tetragonal Fr2Po4RbTa [I-42m, #121] / r2SCAN+rVV10 shifted to the HSE06 gap / computed onset above band gap: 0.02 eV / onset of direct absorption at 10 per μm: 2.32 eV / direct absorption at 589 nm: 6.4 per μm / efficiency of an ideal solar cell 0.5 μm thick by direct absorption: 25.6 %
2H-lanthanum dibromide [P6_3/mmc, #194] / r2SCAN+rVV10 shifted to the HSE06 gap / computed onset above band gap: 0.58 eV / onset of direct absorption at 10 per μm: 1.80 eV / efficiency of an ideal solar cell 0.5 μm thick by direct absorption: 17.0 %